DFT results

When a neutral oxygen vacancy (V_O) in triclinic Sn4Mg4O11 (space group P1) (O-rich regime) is calculated with r²SCAN, the defect formation energy is 3.52 eV.
When a neutral cadmium vacancy (V_Cd) in monoclinic Zn2CdSe3 (space group Cc) (Cd-rich regime) is calculated with r2SCAN+rVV10, the defect formation energy is 3.58 eV.
We ran r²SCAN on a neutral oxygen vacancy (V_O) in tetragonal Mn2La2O3Se2 (space group I4/mmm) (O-rich regime) and found that its defect formation energy is 5.02 eV.
When a neutral manganese vacancy (V_Mn) in tetragonal AlMn3 (space group I4/mmm) (Mn-rich regime) is calculated with r²SCAN, the defect formation energy is 1.79 eV.
We ran r²SCAN on a neutral Se vacancy in Pt5Se4 (space group P21/c) (Se-rich) and found that its defect formation energy is 2.49 eV.
When a neutral silicon vacancy (V_Si) in Sr-hardystonite (strontium zinc silicate) (Si-rich regime) is calculated with r²SCAN, the defect formation energy is 12.45 eV.
We ran r²SCAN on a neutral zinc vacancy (V_Zn) in orthorhombic Zn2PtGd (space group Cmcm) (Zn-rich regime) and found that its defect formation energy is 1.43 eV.
We ran r²SCAN on a neutral gallium vacancy (V_Ga) in orthorhombic Ga2BaSe4 (space group Cccm) (Ga-rich regime) and found that its defect formation energy is 4.35 eV.
We ran r²SCAN on a neutral sulfur vacancy (V_S) in zinc-blende magnesium sulfide (S-rich regime) and found that its defect formation energy is 4.79 eV.
We ran r²SCAN on a neutral selenium vacancy (V_Se) in trigonal Pt2KSe3 (space group P-3m1) (Se-rich regime) and found that its defect formation energy is 2.82 eV.
When a neutral oxygen vacancy (V_O) in orthorhombic In6Ba4O13 (space group Iba2) (O-rich regime) is calculated with r²SCAN, the defect formation energy is 3.16 eV.
We ran r2SCAN+rVV10 on a neutral tellurium vacancy (V_Te) in rhombohedral bismuth telluride (space group R-3m) (Te-rich regime) and found that its defect formation energy is 1.82 eV.
When a neutral nickel vacancy (V_Ni) in half-Heusler BiNiTb (Ni-rich regime) is calculated with r²SCAN, the defect formation energy is 0.27 eV.
When a neutral silicon vacancy (V_Si) in alpha-strontium metasilicate (Si-rich regime) is calculated with r²SCAN, the defect formation energy is 11.78 eV.
When a neutral oxygen vacancy (V_O) in cubic ordered Mg0.75Hg0.25O (space group Pm-3m) (O-rich regime) is calculated with r²SCAN, the defect formation energy is 0.87 eV.
When a neutral Zn vacancy in AgZn3InS5 (space group C2221) (Zn-rich) is calculated with r²SCAN, the defect formation energy is 3.62 eV.
We ran r²SCAN on a neutral selenium vacancy (V_Se) in rhombohedral SnBi2Se4 (space group R-3m) (Se-rich regime) and found that its defect formation energy is 1.81 eV.
We ran r²SCAN on a neutral silicon vacancy (V_Si) in monoclinic ZrCa2Si4O12 (space group P2_1/m) (Si-rich regime) and found that its defect formation energy is 12.95 eV.
When a neutral oxygen vacancy (V_O) in tetragonal SnTiO4 (space group P-42_1m) (O-rich regime) is calculated with r²SCAN, the defect formation energy is 4.20 eV.
When a neutral lanthanum vacancy (V_La) in orthorhombic La2Ba2Se5 (space group Cmce) (La-rich regime) is calculated with r²SCAN, the defect formation energy is 7.89 eV.
When a neutral indium vacancy (V_In) in tetragonal ordered In0.5Al0.5Se (space group I4/mcm) (In-rich regime) is calculated with r²SCAN, the defect formation energy is 1.18 eV.
We ran r²SCAN on a neutral nitrogen vacancy (V_N) in monoclinic Ti2Sc2N3 (space group C2/m) (N-rich regime) and found that its defect formation energy is 4.73 eV.
We ran r2SCAN+U on a neutral oxygen vacancy (V_O) in lorenzenite (Ti2Na2Si2O9) (O-rich regime) and found that its defect formation energy is 5.91 eV.
When a neutral oxygen vacancy (V_O) in rhombohedral Ca3LiSbO6 (space group R-3c) (O-rich regime) is calculated with r²SCAN, the defect formation energy is 4.57 eV.